* PbSiGe2 (Pm), P1 order with 67% unlike pairs: PET-OMat-S (machine-learned potential) transverse sound velocity vt of the polycrystalline aggregate 2.032 km s⁻¹, elastic Debye temperature θD 224.4 K
* NbMo (Cmmm): PBE transverse sound velocity vt of the polycrystalline aggregate 2.813 km s⁻¹, elastic Debye temperature θD 367.4 K [measured: Nb0.5Mo0.5 (alloy, bcc, Im-3m): Debye temperature 380 K (calorimetric)]
* R8 germanium: PET-OMAD-S (machine-learned potential) transverse sound velocity vt of the polycrystalline aggregate 2.494 km s⁻¹, elastic Debye temperature θD 301.3 K [measured: Ge (cubic, Fd-3m): transverse speed of sound 3.207 km/s (0 K); Ge (phase not stated): Debye temperature 374 K (low temperature limit)]
* Mg6SeTe5 (Cm): PBEsol transverse sound velocity vt of the polycrystalline aggregate 1.809 km s⁻¹, elastic Debye temperature θD 190.8 K
* rock-salt InN (Fm-3m): PBEsol transverse sound velocity vt of the polycrystalline aggregate 3.510 km s⁻¹, elastic Debye temperature θD 499.2 K [measured: InN (P63mc): Debye temperature 660 K (calorimetric, fit over narrow temperature range, heat capacity Debye fit)]
* Zn4Te2SSe (P1): Stillinger-Weber (force field) transverse sound velocity vt of the polycrystalline aggregate 2.504 km s⁻¹, elastic Debye temperature θD 285.9 K
* Ga2AlSb3 (I-4m2): LDA transverse sound velocity vt of the polycrystalline aggregate 2.533 km s⁻¹, elastic Debye temperature θD 275.8 K
* K2LaScTe4 (C2/m): PBEsol transverse sound velocity vt of the polycrystalline aggregate 1.933 km s⁻¹, elastic Debye temperature θD 196.3 K
* wurtzite gallium(III) arsenide: r2SCAN transverse sound velocity vt of the polycrystalline aggregate 2.972 km s⁻¹, elastic Debye temperature θD 346.2 K [measured: GaAs (F-43m): transverse speed of sound 3.35 km/s (300 K), Debye temperature 344 K (0 K)]
* Ga3P2As (Imm2): PBE transverse sound velocity vt of the polycrystalline aggregate 3.282 km s⁻¹, elastic Debye temperature θD 387.6 K
* InGaAlN3 (P6_3mc): PBEsol transverse sound velocity vt of the polycrystalline aggregate 3.829 km s⁻¹, elastic Debye temperature θD 549.6 K
* AlNbO4 (aluminium niobate) (Cmmm): PBE transverse sound velocity vt of the polycrystalline aggregate 4.903 km s⁻¹, elastic Debye temperature θD 739.4 K